Calculated properties

Calculations on monoclinic Na3MgNbO5 (sodium magnesium niobium oxide) (space group C2, no. 5) with DFT-HSE06 yield a theoretical minimum direct band gap of 5.31 eV.
Calculations on rhombohedral ZnMoN2 (zinc molybdenum nitride) (space group R3m, no. 160) with DFT-HSE06 yield a theoretical minimum direct band gap of 2.48 eV.
Calculations on orthorhombic PbBi2O4 (lead bismuth oxide) (space group Cmcm, no. 63) with DFT-HSE06 yield a theoretical minimum direct band gap of 2.50 eV.
With DFT-HSE06, we obtain for Cs2KBiF6 (space group I4/m) a theoretical minimum direct band gap of 6.50 eV.
With DFT-HSE06, we obtain for monoclinic LiTaOCl4 (space group C2/c, no. 15) a theoretical minimum direct band gap of 4.16 eV.
Calculations on rhombohedral PbPdF6 (lead palladium fluoride) (space group R-3, no. 148) with DFT-r2SCAN yield a theoretical minimum direct band gap of 1.19 eV.
Calculations on tetragonal RbTlGeTe4 (space group I-4, no. 82) with r²SCAN+rVV10 yield a theoretical minimum direct band gap of 0.99 eV.
With DFT-HSE06, we obtain for Pb2ZrTiO6 (space group Pmm2) a theoretical minimum direct band gap of 3.69 eV, a density of 7.78 g/cm³ and a signed distance to the hull of all other phases (positive above) of 38 meV/atom.
With r²SCAN+rVV10, we obtain for monoclinic PCl4 (space group Cm, no. 8) a theoretical minimum direct band gap of 2.80 eV.
With DFT-HSE06, we obtain for orthorhombic Bi2O2S (space group Cmce, no. 64) a theoretical minimum direct band gap of 1.96 eV.
With DFT-HSE06, we obtain for monoclinic Li2AuCl3 (lithium gold chloride) (space group C2/m, no. 12) a theoretical minimum direct band gap of 4.37 eV.
Calculations on rhombohedral CsSeF7 (space group R3, no. 146) with DFT-HSE06 yield a theoretical minimum direct band gap of 2.02 eV.
With DFT-r2SCAN, we obtain for tetragonal KNaLaNbO5 (space group P4/nmm, no. 129) a theoretical minimum direct band gap of 4.11 eV.
Calculations on Cr2H5 (space group C2/c) with DFT-r2SCAN yield a theoretical minimum direct band gap of 0.36 eV.
Calculations on cubic RaPbSe2 (radium lead selenide) (space group Fm-3m, no. 225) with DFT-HSE06 yield a theoretical minimum direct band gap of 1.76 eV.
With DFT-r2SCAN, we obtain for Sr4NiCo2O9 (space group Imm2) a theoretical minimum direct band gap of 0.54 eV.
With DFT-HSE06, we obtain for tetragonal RbMgAlF6 (rubidium magnesium aluminum fluoride) (space group P4mm, no. 99) a theoretical minimum direct band gap of 8.66 eV, a density of 3.27 g/cm³ and a signed distance to the hull of all other phases (positive above) of 83 meV/atom.
Calculations on CsNaCu6S4 (space group P1) with r²SCANh yield a theoretical minimum direct band gap of 1.47 eV and a density of 5.08 g/cm³.
Calculations on monoclinic BaSi3P2S4 (space group C2, no. 5) with DFT-HSE06 yield a theoretical minimum direct band gap of 3.17 eV.
Calculations on hexagonal PbSe (lead selenide) (space group P6_3/mmc, no. 194) with DFT-HSE06 yield a theoretical minimum direct band gap of 1.62 eV. Experiment gives PbSe (rocksalt, Fm-3m) a smallest direct gap of 0.29 eV (300 K).
Calculations on NaCaScF6 (space group P3) with DFT-HSE06 yield a theoretical minimum direct band gap of 8.89 eV.
With DFT-HSE06, we obtain for rhombohedral KLaO2 (potassium lanthanum oxide) (space group R-3m, no. 166) a theoretical minimum direct band gap of 5.22 eV.
Calculations on rhombohedral Ba2Mg(BO3)2 (space group R-3m, no. 166) with DFT-HSE06 yield a theoretical minimum direct band gap of 6.61 eV.
Calculations on tetragonal Be2PdS3 (beryllium palladium sulfide) (space group P-4m2, no. 115) with HSEsol yield a theoretical minimum direct band gap of 2.70 eV and a signed distance to the hull of all other phases (positive above) of 9 meV/atom.